PBE predicts that AuCuAs (P4/nmm) (remark: doubtful: it includes the strain energy of another functional's geometry) has a formation energy of 0.18 eV/atom.